Simulation summary

According to DFT-PBEsol, Mg4CePtAg2 (space group R-3m) has a total magnetic moment per atom of 0.1 Bohr magnetons per atom.
At the PBEsol+U level, FeO (space group I-4m2) shows a total magnetic moment per atom of 0.0 Bohr magnetons per atom.
At the LAK level, Fe4ZnB4Si (space group Cmmm) (spin-polarized, FM) shows a total magnetic moment per atom of 0.6 Bohr magnetons per atom.
According to PBE+U, MgV2F8 (space group I4/mmm) has a total magnetic moment per atom of 0.4 Bohr magnetons per atom.
At the DFT-r2SCAN level, Ba2NiVO6 (space group P4/mmm) shows a total magnetic moment per atom of 0.2 Bohr magnetons per atom.
At the DFT-r2SCAN level, SrFe2HfO6 (space group R3) shows a total magnetic moment per atom of 0.0 Bohr magnetons per atom.
At the DFT-PBE level, TaNb3Co8 (space group R3m) ((0001) in-plane biaxial strain of +1%) shows a total magnetic moment per atom of 0.2 Bohr magnetons per atom.
According to DFT-PBEsol, TaNbCo4 (space group P-6m2) ((0001) in-plane biaxial strain of +1.2%) (remark: doubtful) has a total magnetic moment per atom of 0.4 Bohr magnetons per atom.
According to WC, FeCo3PdNi3 (space group P-4m2) has a total magnetic moment per atom of 1.2 Bohr magnetons per atom.
At the DFT-PBE level, SrTi2ZrO6 (space group P4/mmm) (remark: doubtful) shows a total magnetic moment per atom of 0.0 Bohr magnetons per atom.
At the LAK level, SbVBi2I2 (space group P-6m2) shows a total magnetic moment per atom of 0.5 Bohr magnetons per atom.
According to DFT-PBEsol, ScCo6InN2 (space group P4/mmm) has a total magnetic moment per atom of 0.5 Bohr magnetons per atom.
According to DFT-r2SCAN, Fe2PtPd9 (space group P4/mmm) has a total magnetic moment per atom of 0.8 Bohr magnetons per atom.
At the WC level, GdSn3 (space group P4/mmm) shows a total magnetic moment per atom of 0.0 Bohr magnetons per atom.
According to DFT-PBEsol, Ti2CoCu (space group P4/mmm) ((100) in-plane biaxial strain of +2%) has a total magnetic moment per atom of 0.1 Bohr magnetons per atom.
At the DFT-r2SCAN level, NiClI (space group R3m) (P = 4 GPa) shows a total magnetic moment per atom of 0.7 Bohr magnetons per atom.
According to HSEsol, wolframite nickel tungsten oxide has a total magnetic moment per atom of 0.3 Bohr magnetons per atom.
At the DFT (LDA) level, Cs4GaVAs4 (space group I222) ((010) in-plane biaxial strain of -3.6%) shows a total magnetic moment per atom of 0.0 Bohr magnetons per atom.
At the DFT-PBE level, Cs3CeBr6 (space group Fm-3m) (P = 1.5 GPa) shows a total magnetic moment per atom of 0.1 Bohr magnetons per atom.
At the DFT-r2SCAN level, Cu2CoSn (space group Fm-3m) (remark: doubtful) shows a total magnetic moment per atom of 0.4 Bohr magnetons per atom.
At the rev-vdW-DF2 level, CuFeI4 (space group Cm) (-4.5% biaxial strain in the (001) plane, other dimensions held) shows a total magnetic moment per atom of 0.6 Bohr magnetons per atom.
At the DFT-PBEsol level, cubic CoPb2TeO6 (remark: not the ground state) shows a total magnetic moment per atom of 0.3 Bohr magnetons per atom.
At the DFT-PBEsol level, a sheet of FeCrO4 (-1.5% uniaxial strain in its plane, at right angles to a shortest lattice vector) shows a total magnetic moment per atom of 0.7 Bohr magnetons per atom.
At the AM05 level, TiPtAl2 (space group Fm-3m) shows a total magnetic moment per atom of 0.5 Bohr magnetons per atom.
According to DFT (LDA), LiFeNbO4 (space group Imma) (spin-polarized, FM) has a total magnetic moment per atom of 0.6 Bohr magnetons per atom.
At the PBE+U level, Gd3YV4O16 (space group C222) shows a total magnetic moment per atom of 0.9 Bohr magnetons per atom.
At the DFT-r2SCAN level, GdGaAl2O6 (space group Cm) (on the lattice of InGaAl2O6) shows a total magnetic moment per atom of 0.7 Bohr magnetons per atom.
At the DFT-r2SCAN level, KBiRu2O6 (space group Imm2) shows a total magnetic moment per atom of 0.4 Bohr magnetons per atom.
At the DFT-r2SCAN level, CaRuO2S (space group P4/mmm) (remark: doubtful) shows a total magnetic moment per atom of 0.2 Bohr magnetons per atom.
At the DFT-PBEsol level, LiMnAs (space group P4/nmm) ((001) in-plane biaxial strain of +1%) shows a total magnetic moment per atom of 0.0 Bohr magnetons per atom.
According to DFT (LDA), InFe2GaO6 (space group P-3m1) (spin-polarized, FM) has a total magnetic moment per atom of 0.5 Bohr magnetons per atom.
At the PBE+U level, Li4Cr5O12 (space group P-3) shows a total magnetic moment per atom of 0.5 Bohr magnetons per atom.